DFT results

bare WC(0001), ending in W, reaction Ru(dmbd)(CO)3 → Ru(dmbd)(CO)2* + CO* (Ru(dmbd)(CO)3 = tricarbonyl(2,3-dimethylbutadiene)ruthenium), 0.88 nm² cell, gas at 10 Pa by transition-state theory on optB88-vdW//r2SCAN+rVV10 (remark: r2SCAN+rVV10 missed its lab check on sticking probabilities; a lower path may exist; other bonds change too) → log10 of the rate constant of the reaction from the adsorbed state in s⁻¹ (250 °C) 6.7
methylated amorphous SiO2 (a model of SiOCH), with 2.8 Si-CH3 and 1.4 OH per nm², carrying the product of O-H* + Ru(EtCp)(NC4H4) → O-Ru(EtCp)* + pyrrole, reaction Ru(EtCp)* + H2 → RuH* + EtCpH, 1.45 nm² supercell, gas pressure 10 Pa by transition-state theory on r2SCAN+rVV10 (remark: not checked against measurements; from a constrained structure, not a true saddle; one patch of a glass that a learned potential made; the adsorbed and transition states count from slightly different forms of the surface; the reference surface relaxed to a lower form; the slab may have a lower form; with estimated vibrations) → Arrhenius activation energy of the reaction from the adsorbed state (250 °C) 1.03 eV, log10 of the prefactor of the reaction from the adsorbed state in s⁻¹ (250 °C) 13.0, log10 of the rate constant of the reaction from the adsorbed state in s⁻¹ (250 °C) 3.1
amorphous HfO2 film surface with an areal OH density of 6.7/nm², (cyclopentadienyl)trimethoxohafnium adsorbed on a full inhibitor layer of aniline (bound by aniline + OH* → C6H6N* + H2O; 4.2 per nm²), less one molecule per cell,, 1.19 nm² supercell by r2SCAN+rVV10 (remark: it binds more strongly between the inhibitors; one patch of a glass that a learned potential made) → shortest distance from the molecule's Hf to an inhibitor's H 3.03 Å, height of the precursor's Hf above the undisturbed layer's top heavy atom 0.0 Å, net Bader charge of the adsorbed molecule -0.01 e
bare platinum(111), bis(acetylacetonato)dicarbonylruthenium adsorbed, 1.67 nm² supercell by transition-state theory on optB88-vdW//r2SCAN+rVV10 (remark: not checked against measurements; its electronic state is in doubt; the adsorbed molecule has a nearly broken bond) → Arrhenius activation energy of molecular desorption (250 °C) 2.32 eV, log10 of the rate constant of molecular desorption in s⁻¹ (150 °C) -6.5, log10 of the rate constant of molecular desorption in s⁻¹ (250 °C) -1.2, log10 of the rate constant of molecular desorption in s⁻¹ (350 °C) 2.4, log10 of the rate constant of molecular desorption in s⁻¹ (450 °C) 4.9
bare ruthenium(0001), reaction Ru(acac)3 → C15H20O6Ru* + H* (by C-H scission; Ru(acac)3 = tris(acetylacetonato)ruthenium) at a full inhibitor layer of bis(dimethylamino)dimethylsilane (bound by SiMe2(NMe2)2 → SiC6H17N2* + ½ H2; 1.9 per nm²), 1.57 nm² supercell by r2SCAN+rVV10 (remark: not checked against measurements) → transition-state energy (relative to the separated reactants) -0.23 eV, activation barrier (from the adsorbed state) 0.85 eV, shift of the transition-state energy by the inhibitor (inhibited less uninhibited surface, each at its best site) 3.39 eV, reaction energy (from the separated reactants to the adsorbed products) -1.11 eV
hydroxylated monoclinic ZrO2(-111), with 4.5 bridging OH per nm², carrying the product of O-H* + MoOF4 → O-MoOF3* + HF, reaction MoOF3* + H2 → MoHOF2* + HF, 1.33 nm² supercell, gas pressure 10 Pa by transition-state theory on optB88-vdW//r2SCAN+rVV10 (remark: not checked against measurements; includes a rearrangement of the surface; the saddle may be that of another motion) → log10 of the net rate per site in s⁻¹, ignoring competing reactions (150 °C) -13.0, log10 of the net rate per site in s⁻¹, ignoring competing reactions (250 °C) -9.9, log10 of the net rate per site in s⁻¹, ignoring competing reactions (350 °C) -7.8, log10 of the net rate per site in s⁻¹, ignoring competing reactions (450 °C) -6.3
β-Si3N4(0001) with 6.0 OH and 6.0 NH per nm², carrying the product of O-H* + Ru(EtCp)(dmpd) → O-Ru(EtCp)* + Hdmpd, reaction Ru(EtCp)* + H2 → RuH* + EtCpH, 1.50 nm² cell by ωB97M-V//r2SCAN+rVV10 (remark: not checked against measurements; a structure isn't fully relaxed; the reference surface relaxed to a lower form; the slab has a lower form) → reaction energy (from the separated reactants to the separated products) 3.35 eV, desorption energy of the gaseous product 3.04 eV
bare TiN(100) surface, TiI4 adsorbed on a full inhibitor layer of aniline (bound by aniline → C6H6N* + ½ H2; 4.5 per nm²), 1.78 nm² supercell by r2SCAN+rVV10 → shortest distance from the molecule's I to an inhibitor's H 3.11 Å, height of the precursor's Ti above the undisturbed layer's top heavy atom 4.0 Å, net Bader charge of the adsorbed molecule -0.23 e
bare tungsten(110), reaction HfCp(OMe)3 → C8H13HfO3* + H* (by C-H scission; HfCp(OMe)3 = (cyclopentadienyl)trimethoxohafnium) at a full inhibitor layer of aniline (bound by aniline → C6H6N* + ½ H2; 2.7 per nm²), less one molecule per cell,, 1.48 nm² supercell by optB88-vdW//r2SCAN+rVV10 (remark: not checked against measurements; other bonds change too) → reaction energy (from the separated reactants to the adsorbed products) -2.79 eV
hydroxylated hexagonal La2O3(0001), with 10.0 OH per nm², reaction [C4H9S]* + Hf(NMe2)4 → NMe2* + [C4H9S]Hf(NMe2)3 (Hf(NMe2)4 = tetrakis(dimethylamido)hafnium) at a full inhibitor layer of butanethiol (bound by BuSH + OH* → C4H9S* + H2O; 5.8 per nm²), less one molecule per cell,, 1.20 nm² cell, gas at 10 Pa by transition-state theory on r2SCAN+rVV10 (remark: not checked against measurements; from a constrained structure, not a true saddle; other bonds change too; the final products' energy is unknown; the slab has a lower form; the surface has many forms, and lower ones may exist; with estimated vibrations) → log10 of the net rate per site in s⁻¹, ignoring competing reactions (150 °C) -48.6, log10 of the net rate per site in s⁻¹, ignoring competing reactions (250 °C) -40.9, log10 of the net rate per site in s⁻¹, ignoring competing reactions (350 °C) -35.6
bare iridium(111), tricarbonyl(trimethylenemethane)ruthenium adsorbed on a full inhibitor layer of aniline (bound by aniline → aniline*; 1.3 per nm²), 1.59 nm² supercell by optB88-vdW//r2SCAN+rVV10 (remark: not checked against measurements) → molecular adsorption energy (negative if bound) -0.74 eV
Si(100)-(2×1), with one H on each dimer atom, carrying the product of Si-H* + MoCp2H2 → Si-MoH2(C5H5)* + CpH, reaction MoH2(C5H5)* + H2 → MoH3* + CpH, 1.18 nm² supercell by r2SCAN+rVV10 (remark: not checked against measurements; a barrierless path may exist; a higher saddle may lie on the way; the precursor's own reaction is doubtful; the saddle covers only part of the step) → activation barrier (from the adsorbed state) 1.40 eV, transition-state energy (relative to the separated reactants) 1.37 eV